Calculated properties

Crystal & Space group & Case & Theory & Remark & Result \\
\hline
glassy InGaZnO$_4$ & - & O atom (bonded to 1 In, 2 Ga and 1 Zn; 3.10 Å from the defect) at interstitial H (charge -1; as a hydroxyl; nearest metals Zn at 2.2 Å, Ga at 2.4 Å, Ga at 2.6 Å, In at 2.7 Å and Ga at 3.1 Å) & HSE06 on r2SCAN geometries & such values missed their lab check; a learned potential made the glass; the structure isn't a minimum in HSE06; metals trap two of the electrons, and in HSE06 such forms are almost never as stable as charge +1; includes a lasting rearrangement of the glass & NQCC C_Q for ¹⁷O -3.19 MHz \\
an isolated pair of neutral Sr and Ta atoms & - & lowest electronic state found, head-on collision, by centre-of-mass energy & scalar-relativistic CCSD(T) & not checked against measurements; lacks spin-orbit coupling, which matters here; less sure, as one determinant describes the pair poorly & closest-approach distance at 1 eV 2.386 Å; closest-approach distance at 3 eV 2.065 Å \\
the gas-phase reaction Mo(NtBu)2Et2 → Mo(NtBu)2HEt + C2H4 & - & - & CCSD(T)//PBE0-D3(BJ) & not checked against measurements & ΔrH(298 K) 103.6 kJ/mol \\
gas-phase dissociative electron attachment e⁻ + SiF3(OSiMe3) → SiF3 + OSiMe3⁻ & - & - & r2SCAN-D4//ωB97X-D3(BJ) & not checked against measurements & thermochemical threshold at 0 K 3.19 eV \\
gas-phase dissociative electron attachment e⁻ + CoCp(NH3) → Co(NH3)⁻ (as loosely held pieces) + Cp & - & - & r2SCAN-D4//ωB97X-D3(BJ) & not checked against measurements & thermochemical threshold at 0 K 3.19 eV \\
gas-phase reaction Al(Me-amd)(C2H5)2 → Al(C2H5)2 + Me-amd & - & Me-amd: N,N'-dimethylacetamidinate & CCSD(T)//PBE0-D3(BJ) & not checked against measurements; the program warned about an electronic state & heat of reaction, ΔH, at 298 K 522.5 kJ/mol \\
single Na atom on free-standing monolayer 1H-WS$_2$ with one S of the top layer substituted by O & - & - & RPBE on r2SCAN+rVV10 geometries & the same calculation in r2SCAN+rVV10 missed its lab check & adsorption energy at the most stable site, relative to the isolated atom (positive = bound) 0.72 eV; ΔE$_{TS}$ for atom permeation, referenced to the gas-phase atom 7.81 eV; lowest-energy-site energy with respect to an adatom on the pristine monolayer -0.31 eV; transition-state energy for passing through the sheet, relative to an adatom on the pristine sheet 8.22 eV \\
solid Ga(C3H9OP)Cl3 (C3H9OP has SMILES CP(C)(C)=O) & - & molecular crystal, space group Cc, 2 formula units per primitive cell & PBE0-D4//rev-vdW-DF2 & the same calculation in rev-vdW-DF2 missed its lab check on differences between like compounds; melting and decomposition are ignored; this method overstates metal-organics' vapor pressures, on average over tenfold & log10 of the 25 °C saturation vapor pressure in Pa -6.0; log10 of the 125 °C saturation vapor pressure in Pa -0.6; log10 of the 175 °C saturation vapor pressure in Pa 1.2; log10 of the 225 °C saturation vapor pressure in Pa 2.6; T$_{sub}$ at a vapor pressure of 1 Torr 479 K \\
Hacac adsorbed on Ru(10-11) & - & Hacac: acetylacetone (enol) & r2SCAN+rVV10//rev-vdW-DF2 & the same calculation in rev-vdW-DF2 missed its lab check on binding energies & G$_{ads}$ (harmonic), 10 Pa, 200 °C -1.05 eV; G$_{ads}$ (harmonic), 10 Pa, 300 °C -0.73 eV; G$_{ads}$ (harmonic), 10 Pa, 400 °C -0.42 eV \\
hydroxylated monoclinic HfO$_2$(-111) with 2.3 terminal and 2.3 bridging OH/nm² & - & reaction O-H* + MoO2Cl2 → O-MoO2Cl* + HCl (first ligand exchange), lateral cell area of 1.31 nm² & rev-vdW-DF2//r2SCAN+rVV10 & not checked against measurements & reactant adsorption energy (negative if bound) -1.82 eV; E$_{rxn}$ (separated products vs. separated reactants) -1.13 eV; reaction energy at the most stable site found, from separated reactants to separated products -1.51 eV; E$_{rxn}$ with the gaseous product still adsorbed, relative to the separated reactants -1.63 eV; energy of desorption of the gaseous product 0.50 eV \\
4-atom Cu cluster adsorbed on Si(111) whose top Si atoms each carry one CH$_3$ & - & lowest-energy structure found, unreacted with the surface & rev-vdW-DF2 & the same calculation in r2SCAN+rVV10 missed its lab check; an atom lies within the surface; includes the cost of raising sunken adatoms to the surface & energy per atom to break the cluster up completely into isolated adatoms on the surface 0.00 eV \\
amorphous ZrO2 on amorphous Al2O3 & - & Zr atom (bonded to 8 O at 2.06 to 2.57 Å; 2.3 Å into the amorphous ZrO2 from the interface) in a stack & HSE06 & one small model of the interface & Zr IAO charge (ground state) 1.65 e \\
MoOF$_4$ adsorbed on Mo(110) already carrying 10.7 H adatoms per square nanometre & - & lateral cell area: 1.12 nm² & RPBE//rev-vdW-DF2 & the same calculation in rev-vdW-DF2 missed its lab check on clean surfaces & energy of adsorption (negative = exothermic) -1.34 eV \\
dissociative electron capture by gaseous CF$_3$CH$_2$I to give CF$_3$CHI⁻ and atomic hydrogen & - & parent molecule: 1,1,1-trifluoro-2-iodoethane & B2GP-PLYP-D3(BJ)//ωB97X-D3(BJ) & not checked against measurements & thermochemical threshold at 0 K 2.22 eV \\
MgAl$_2$O$_4$(100) surface & Fd-3m & spinel structure, 16.2 Å slab, relaxed in the 1×1 cell, a corrugated cut whose sides interlock by 0.22 Å, with O outermost on both sides, for the Al atom 0.99 Å below the outermost atom & r²SCAN & the slab may have begun to change phase, so it may depend on the thickness & vertical shift from the bulk lattice site (positive towards the vacuum) -0.90 Å; in-plane displacement from the bulk position 1.46 Å; Bader effective charge Q 2.47 e; closest Al-O contact 1.681 Å \\
pair of neutral Ni and Sr atoms in vacuum & - & head-on impact, CM-frame energies, lowest electronic state obtained & scalar-relativistic ωB97M-V & not checked against measurements & closest-approach distance at 1 eV 1.844 Å; closest-approach distance at 3 eV 1.684 Å; closest-approach distance at 10 eV 1.470 Å; closest-approach distance at 30 eV 1.257 Å; closest-approach distance at 100 eV 1.010 Å; closest-approach distance at 300 eV 0.801 Å \\
rutile TiO$_2$ with 1 Ti replaced by Er and 1 by Ta in a supercell of 8 formula units & - & most stable configuration found, cell and ions fully relaxed, Cm symmetry, ideal rutile axes (a ≤ b) & r2SCAN+rVV10 & not checked against measurements; the cell is polar, so this may be a frozen ferroelectric's response; undoped rutile TiO2 comes out much too soft; includes local shifts around the defects & ionic polarization calculated from formal charges 3.5 μC/cm² \\
individual Pd atom on the (100) surface of Cu & - & prior to any reaction with the substrate & RPBE & the same calculation in r2SCAN+rVV10 missed its lab check & energy released on adsorbing a free atom from vacuum (positive if exothermic) 2.87 eV \\
slab model of the orthorhombic Pca21 ZrO$_2$ (011) surface (free-standing, 8 cation layers) & - & polarization along c, NH substituted for O on both surfaces, 3 per surface per 38 Å² cell & one-shot HSE06 on r2SCAN+rVV10 orbitals and geometries & not checked against measurements; it may have no barrier to the lower form; sensitive to the arrangement of H; only metastable; the k-mesh can miss a band edge & ionization energy at the positive polar face 4.77 eV; ionization potential (IP) of the negative polar face 5.79 eV; EA of the positively polarized surface 0.72 eV; EA of the negatively polarized surface 1.74 eV; calculated E$_g$ (counting any surface states) 4.05 eV \\
gaseous GaClBr2 & - & name: dibromochlorogallium & PBE0-D3(BJ)//ωB97X-D3(BJ) & not checked against measurements & adiabatic ionization energy (AIE) 10.35 eV; EA (vertical) 0.75 eV; AEA 2.02 eV; VDE of the anion 3.18 eV \\
layered hexagonal Al$_{0.75}$Sc$_{0.25}$N, held flat, with Zr substituted on 18.8% of cation sites and 6.25% of cation sites left vacant for charge compensation & - & zero stress, one Al$_{24}$Sc$_{12}$Zr$_9$N$_{48}$ special quasirandom structure (SQS) & LDA & not checked against measurements & energy difference from the wurtzite phase, E − E$_{wurtzite}$ 20.4 meV per formula unit \\
3C-SiC & F-43m & Si monovacancy (VSi), 3C polytype, charge +1, spin 1/2, about C2v symmetry, nucleus: Si with 4 C at 1.87 to 1.90 Å, 3.72 Å from the atom with the most spin, mean of 2 alike & DD-PBE0 on HSE06 geometries & a lower, rearranged state exists; the state is in doubt; may be spin-contaminated & Voronoi spin population of the atom -0.002 electrons \\
cristobalite-like GeSe$_2$ & I-42d & Fe substituting for Ge (FeGe) & DD-RSH-CAM & this method missed its lab check on levels & ZPL energy for hole capture by the -2 charge state 1.93 eV; relaxation energy for hole capture in charge state -2 0.25 eV; average vibrational quantum for hole capture by a center of charge -2 30 meV; lower bound to the Huang-Rhys S factor for hole capture at a centre in charge state -2 8.4; classical barrier for nonradiative hole capture in charge state -2 2.78 eV; emission maximum assuming radiative hole capture by a center of charge -2 1.68 eV \\
Ia-3 phase of In$_2$O$_3$ with fluorine incorporated at 2.08% of its oxygen sites (9.5×10²⁰ dopants per cm³) & - & neutral dopants on a regular lattice, r2SCAN cell of the dopant-free crystal, SOC off & HSE06 on r2SCAN geometries & this method missed its lab check & calculated doped-minus-undoped band gap difference using the host-like band edges -0.136 eV \\
(0001)-oriented β-Si$_3$N$_4$ covered by NH$_2$ and NH species at respective areal densities of 6.0 and 6.0 per nm² & - & etch step (*N)2(*NH)SiCl + HF(g) → (*N)2SiClF···*NH2 (HF adding across the Si-N back bond (to *NH)), 1.50 nm² slab model & HSE06-D3(BJ)//r2SCAN+rVV10 with a ωB97M-V cluster correction & r2SCAN+rVV10 missed its lab check on barriers & activation barrier relative to the adsorbed reactants 1.65 eV; ΔE$_{TS}$ vs. isolated reactants 0.94 eV; reverse activation energy 0.63 eV \\
dissociation of adsorbed cyclo[CH(SiCl$_2$)CHCHCHCH] into adsorbed Cp and adsorbed SiCl$_2$ on Si-terminated C54-TiSi$_2$(111) & - & - & r2SCAN+rVV10//rev-vdW-DF2 & the same calculation in rev-vdW-DF2 missed its lab check & activation energy from the adsorbed reactant 0.42 eV \\
aqueous conversion of [Ge(H2PO4)2(OH)2(H2O)] (trigonal bipyramidal, singlet, ligand bound by 2 phosphoryl O, protonated at phosphoryl O ×4) to [Ge(H2PO4)2(OH)2] (tetrahedral, singlet, ligand bound by 2 phosphoryl O, protonated at phosphoryl O ×4) & - & balanced by liquid water; ligand, in any protonation state: phosphate & PBE0-D3(BJ)/SMD//B3LYP-D4 with no outer waters & not checked against measurements & standard Gibbs free energy change at 25 °C -9.0 kJ/mol \\
zb-Al$_{0.67}$Sc$_{0.33}$N:B with B on 16.7% of cation sites & - & zero stress, one Al$_{24}$Sc$_{16}$B$_8$N$_{48}$ special quasirandom structure (SQS) & r2SCAN+rVV10 & - & effective CN of Al 3.9; mean Al bond length 1.898 Å; effective CN of Sc 4.0; mean Sc bond length 2.089 Å; effective CN of B 3.0; mean B bond length 1.512 Å \\
amorphous 1:1:4 indium-gallium-zinc oxide & - & O atom (bonded to 1 In and 3 Zn; 3.44 Å from the defect) at interstitial H (charge +1; as a hydroxyl; nearest metals Ga at 2.5 Å, Zn at 2.5 Å, Zn at 2.5 Å, Zn at 2.6 Å and Zn at 2.9 Å) & HSE06 on r2SCAN geometries & such values missed their lab check; a learned potential made the glass & NQCC C_Q for ¹⁷O -2.07 MHz \\
opening of the adsorbed cyclo[CCHCHCHCH] ring into CHCHCHCCH* on Al-terminated RuAl(100) & - & - & RPBE//rev-vdW-DF2 & - & activation energy from the adsorbed reactant 1.92 eV \\
Zn(C$_2$H$_5$)(hfac) on Rh(111) & - & hfac: hexafluoroacetylacetonate & rev-vdW-DF2 & - & ΔE$_{ZPE}$,ads -0.08 eV; Bader net charge Q$_{ads}$ -0.66 e; Δφ on adsorption at 1.57 nm² per adsorbate -0.04 eV; ω$_{max}$ of the adsorbate (harmonic) 3053 cm⁻¹ \\
amorphous SiO$_2$ bearing 4.1 silicon-bound CH$_3$ groups per square nanometer & - & F atom (bonded to Si of the surface) of reacted NF3 (split into CH3F2N (with CH3 from the slab, with no bond to the surface) and F (on Si)), adsorbate coverage of 0.69 per nm² & HSE06 ΔSCF on r2SCAN+rVV10 geometries & not checked against measurements; one small patch, and a learned potential made the glass; other products may be lower & F 1s binding energy shift relative to F bonded to N in gas-phase NF$_3$ -2.99 eV \\